When the band of the antisymmetric deformation of CH3 bonded to Si (6 modes per cell) at the reacting site before the step O-SiMe3* + WF6 → O-WF5* + SiMe3F (earlier: SiMe3(NMe2) binds at O-H and loses NMe2 as HNMe2) on SiO2(101) (α-cristobalite, 4.9 single silanols/nm²) (cell covering 1.6 square nanometres) is calculated with r2SCAN+rVV10 (remark: not checked against measurements), the integrated IR absorption intensity per cell, polarised along the surface normal is 9.9 km/mol.

When the band of the Si-C stretch of CH3 bonded to Si (mixed with the wag of SiH2 bonded to C and Si; one mode per cell) at the reacting site before the step SiH2CH3* → SiH* + CH4(g) (at two bonded surface atoms (Si-SiH2CH3 and Si-H)) on Si(110) surface with all other sites capped by H (cell covering 1.3 square nanometres) is calculated with r2SCAN+rVV10 (remark: not checked against measurements), the integrated IR absorption intensity per cell, polarised along the surface normal is 19 km/mol.

When the band of the wag of BH2 bonded to B and N (the lower in wavenumber of 2 such; 2 modes per cell) at the reacting site after the step N-H* + B2H6 → N-B2H5* + H2 on β-Si3N4(0001) with 6.0 NH2 and 6.0 NH per nm² (1.5 nm² cell) is calculated with r2SCAN+rVV10 (remark: not checked against measurements; the product may have lower forms), the integrated IR absorption intensity per cell, polarised along the surface normal is 4.6 km/mol.